Simulation summary

Task: estimate the HSE06 result for V3NiN (space group Pm-3m).
Answer: lowest zone-centre optic mode frequency (negative when imaginary) 145.1 cm-1

Task: estimate the MACE-MPA-0 (machine-learned potential) result for NbLu₂NaO₆ (space group P2₁/c, No. 14).
Answer: lowest zone-centre optic mode frequency (negative when imaginary) 56.52 cm-1